With the RPA on the bulk modulus (on r²SCAN's orbitals), we obtain for Pt3HgCd2 [Cmcm, orthorhombic] a bulk modulus in the random-phase approximation of 181 GPa.
Calculations on Al6Ge [Amm2, orthorhombic] with r2SCAN yield a cohesive energy of 3.61 eV atom⁻¹ and a DOS at the Fermi level of 0.342 per eV per atom.
With r2SCAN, we obtain for Ba2SnMo2O10 [P-1, triclinic] (non-spin-polarized) a cell volume per atom of 17.3 Å³ per atom.
With r2SCAN, we obtain for Y2Zr5O10N2 [P-1, triclinic] a density of 5.65 g/cm^3, an energy above the lowest-energy combination of other phases of 20 meV per atom and a cohesive energy of 7.36 eV atom⁻¹.
Calculations on ScSi3 [Imma, orthorhombic] with r2SCAN yield a magnetic moment of 0.00 μ_B/atom.
With r²SCAN+rVV10, we obtain for LiV3Te4 [P63/mmc, hexagonal] a magnetic moment of 0.00 μ_B/atom.
With r2SCAN, we obtain for SrGeIrO6 [P312, trigonal] an E_f of -1.72 eV atom⁻¹.
With HSE06, we obtain for Mn2CrTeS2 [Ibam, orthorhombic] a computed Eg^dir of 2.32 eV.